First-principles data

compound & system & theory & remark & result \\
\hline
the reaction CCHCHCHO* + O* → CCHCHCO* + OH* on Ru(10-11) & - & harmonic transition-state theory on r²SCAN+rVV10//rev-vdW-DF2 & the same calculation in rev-vdW-DF2 missed its lab check on barriers & log10(k$_f$/s⁻¹) at 200 °C, per site at unit coverages -1.4; log10(k$_f$/s⁻¹) at 300 °C, per site at unit coverages 1.2; log10(k$_f$/s⁻¹) at 400 °C, per site at unit coverages 3.0; lg(k$_{rev}$/s⁻¹) at 300 °C, site-normalised, unit coverages 1.4 \\
H elimination from adsorbed cyclo[CH$_2$CH$_2$CH$_2$CHCH] to adsorbed cyclo[CH$_2$CH$_2$CHCHCH] plus adsorbed H on the Si-terminated Mo$_3$Si(110) surface & - & rev-vdW-DF2 & this method missed its lab check & reaction barrier measured from the adsorbed reactant 0.77 eV; TS energy vs. gas-phase reactant -0.10 eV \\
gas-phase DEA reaction RuFCl$_2$ + e⁻ → RuFCl⁻ + Cl & - & B2GP-PLYP-D3(BJ)//ωB97X-D3(BJ) & not checked against measurements; an electronic state is unsure & thermochemical onset at 0 K -0.01 eV \\
organosilicate glass (SiCOH) with CH3/Si = 2/3 (Si$_{27}$C$_{18}$O$_{45}$H$_{54}$ model) & reaction Si-CH3 + H2S → Si-SH + CH4 of one molecule with one Si-CH3 bond, attack at the Si of one SiO3C1 unit, 1.84 Å bond picked for low final-state energy, leaving C attached to 3 H and 1 Si at 110°, 111° and 111° to this bond & r²SCAN+rVV10 & not checked against measurements; the glass is a bond-switching model & energy of the pre-reaction complex relative to the gas-phase molecule and the bare glass -0.37 eV \\
gas-phase reaction Mo(CO)5 + B(OH)(OSiH3)2 → MoH(OB(OSiH3)2)(CO)5 & second reactant: a molecular model of boron's hydroxyl; surface modeled: silica & ωB97X-D3(BJ) & the product's new H bridges the metal and a ligand's carbon & q(Mo) (Hirshfeld, product) 0.36 e \\
amorphous MoO$_3$ slab with a surface OH density of 4.1 per nm², modeling the native oxide on molybdenum & reaction Ru(acac)2(CO)2 → Ru(acac)2(CO)* + CO (Ru(acac)2(CO)2 = bis(acetylacetonato)dicarbonylruthenium), slab cell with a surface area of 1.46 nm² & optB88-vdW//r²SCAN+rVV10 & r2SCAN+rVV10 missed its lab check on barriers; from a constrained structure, not a true saddle; its electronic state is in doubt; one patch of a glass that a learned potential made & transition-state energy relative to the adsorbed state 1.70 eV; apparent barrier (transition state vs. separated reactants) 0.34 eV \\
bare (001)-oriented monoclinic WO$_3$ surface & ordered monolayer of the carboxylic acid C3H6O2 (R-COOH → RCOO* + H*, R = ethyl, H* on a surface anion), 1.84 × 10¹⁴ molecules/cm², 1 per cell & rev-vdW-DF2 & not checked against measurements; protons moved, so the layer isn't quite the equation's product & reaction energy per molecule relative to the uncoated surface and gas-phase molecules (negative = favorable) -1.38 eV; SAM formation energy per area vs the unfunctionalized surface and gas-phase precursor (favorable when negative) -2.5 eV/nm² \\
amorphous Ga-Zn-O with Ga:Zn = 1:5 & O atom (neighbours Zn at 1.84 Å (which has 4 O), Zn at 1.89 Å (4 O), Zn at 1.91 Å (3 O); 2.93 Å from the defect) at interstitial H (charge -1; as H on metal; nearest metals Zn at 1.6 Å, Zn at 1.7 Å, Zn at 3.2 Å, Zn at 3.2 Å and Zn at 3.2 Å) & r²SCAN ΔSCF & not checked against measurements; a learned potential made the glass; usually not the lowest form at this charge; without the cell's charged background, about 0.2 eV higher per unit of positive charge & core-electron binding energy shift ΔCEBE of O 1s from the O mean in the defect-free film -0.94 eV \\